With rev-vdW-DF2, we obtain for anatase TiO$_2$ in I4$_1$/amd (-1.2% uniaxial strain along [001]) a frequency of the lowest Γ-point optical mode (negative values denote imaginary frequencies) of 121.2 cm-1. With DFT-LDA, we obtain for ScSiGeNbO8 in I-4m2 a frequency of the lowest Γ-point optical mode (negative values denote imaginary frequencies) of 104.2 cm-1. Calculations on PtZrSi in Pnma (+1.8% shear strain between [001] and [010]) with DFT (PBE) yield a frequency of the lowest Γ-point optical mode (negative values denote imaginary frequencies) of 73.28 cm-1. With PET-OMat-S (machine-learned potential), we obtain for a two-dimensional crystal of MoSSe a frequency of the lowest Γ-point optical mode (negative values denote imaginary frequencies) of 126.2 cm-1.